Task: estimate the r2SCAN result for RhCo (space group P3m1, trigonal).
Answer: DOS within ~0.4 eV of E_F 1.051 states/eV per atom, spin polarization near E_F -28.17 % and largest on-site spin moment 2.163 μ_B

Task: estimate the TASK result for HfZrMoIr (space group F-43m, cubic).
Answer: DOS within ~0.4 eV of E_F 0.751 states/eV per atom

Q: What does mBEEF give for CoRu3Cu2Al6 (space group I4mm, tetragonal) (remark: doubtful: the average over energy may be far from the value at the Fermi level itself, and can even change the other way)?
A: The DOS within ~0.4 eV of E_F is 0.285 states/eV per atom.

Q: What does optB88-vdW give for scandium-site hafnium (Hf_Sc) in Heusler ScNi2In (1 out of 8)?
A: The DOS within ~0.4 eV of E_F is 0.668 states/eV per atom.

Q: What does MS-B86bl give for iron-site zinc (Zn_Fe) (site 2 of 3) in Fe5CoNi4 (space group P4/mmm, tetragonal) (with 20% zinc)?
A: The DOS within ~0.4 eV of E_F is 0.620 states/eV per atom, the spin polarization near E_F is -43.02 %, the total spin moment m_s of the cell is 14.66 μ_B and the largest on-site spin moment is 2.758 μ_B.

Q: What does BEEF-vdW give for indium-site tin (Sn_In) in MnRh2In (space group P4/mmm, tetragonal) (biaxial ε_∥ = -1% on (001), doping level 1/8)?
A: The DOS within ~0.4 eV of E_F is 0.560 states/eV per atom, the spin polarization near E_F is 60.57 %, the total spin moment m_s of the cell is 35.46 μ_B and the largest on-site spin moment is 3.658 μ_B.

Task: estimate the r2SCAN result for a neutral Pt vacancy in Mo5Pt4 (space group I4/mmm) (27-atom cell).
Answer: DOS within ~0.4 eV of E_F 0.828 states/eV per atom

Task: estimate the r2SCAN result for a neutral O interstitial in Ba3Sc2ZrO9 (space group P-3m1) (30-atom cell).
Answer: DOS within ~0.4 eV of E_F 0.729 states/eV per atom

Q: What does HSE12s give for La4Ga3Sn (space group Pmm2)?
A: The DOS within ~0.4 eV of E_F is 0.765 states/eV per atom.

Q: What does rev-vdW-DF2 give for tin-site tungsten (W_Sn) in paolovite (Pd2Sn) (1 out of 8)?
A: The DOS within ~0.4 eV of E_F is 0.494 states/eV per atom.

Q: What does BEEF-vdW give for Ti5Ni3 (space group P4/mmm, tetragonal)?
A: The DOS within ~0.4 eV of E_F is 1.103 states/eV per atom.

Task: estimate the LDA result for Sb substituting for Sn (site 2 of 3) in CaPd6Sn6 (space group C2/m) (1 in 12).
Answer: DOS within ~0.4 eV of E_F 0.425 states/eV per atom

Q: What does LDA give for a neutral silicon vacancy (V_Si) (10-fold site) in CoNi3Ge2Si2 (space group Amm2, orthorhombic) (supercell of 32 atoms)?
A: The DOS within ~0.4 eV of E_F is 0.462 states/eV per atom.

Q: What does HISS give for oxygen-site sulfur (S_O) in CrSnO2 (space group R-3m, rhombohedral) (1 out of 14)?
A: The DOS within ~0.4 eV of E_F is 0.101 states/eV per atom, the spin polarization near E_F is -2.11 %, the total spin moment m_s of the cell is 20.85 μ_B and the largest on-site spin moment is 2.649 μ_B.

Task: estimate the LDA result for Au substituting for Rh in RhCo3 (space group Pm-3m) (1 in 8).
Answer: DOS within ~0.4 eV of E_F 1.532 states/eV per atom, spin polarization near E_F -23.77 % and largest on-site spin moment 1.572 μ_B

Q: What does PBEsol give for Ni2AgCuAl4 (space group Pmm2, orthorhombic)?
A: The DOS within ~0.4 eV of E_F is 0.312 states/eV per atom.

Task: estimate the r²SCAN+SOC result for Na6CdGe2 (space group C2/m, monoclinic).
Answer: DOS within ~0.4 eV of E_F 0.125 states/eV per atom

Task: estimate the r²SCAN+rVV10 result for gold-site nickel (Ni_Au) in LaAuAgGe2 (space group I-4m2, tetragonal) (with 20% nickel).
Answer: DOS within ~0.4 eV of E_F 0.296 states/eV per atom

Q: What does HSE06 give for cobalt-site aluminum (Al_Co) in CoPdCuSn (space group P3m1, trigonal) (1 out of 9)?
A: The DOS within ~0.4 eV of E_F is 0.331 states/eV per atom.

Q: What does r²SCAN+D3(BJ) give for a neutral gallium vacancy (V_Ga) in Sc2AgGa2 (space group P4/mbm, tetragonal) (supercell of 30 atoms)?
A: The DOS within ~0.4 eV of E_F is 0.607 states/eV per atom.

Q: What does vdW-DF3-opt2 give for copper-site lead (Pb_Cu) (6-fold site) in BaCu4P2 (space group R-3m, rhombohedral) (1 out of 16)?
A: The DOS within ~0.4 eV of E_F is 0.247 states/eV per atom.

Task: estimate the PBEsol result for Ni substituting for Ir (site 3 of 3) in Ca2Ir5B4 (space group Fmmm) (1 in 15).
Answer: DOS within ~0.4 eV of E_F 0.290 states/eV per atom

Q: What does PBEsol give for zinc-site indium (In_Zn) in Ba3Sr3AgZn2 (space group P31m, trigonal) (1 out of 6)?
A: The DOS within ~0.4 eV of E_F is 1.171 states/eV per atom.

Task: estimate the M11-L result for Nb3Cr (space group Fm-3m).
Answer: DOS within ~0.4 eV of E_F 1.292 states/eV per atom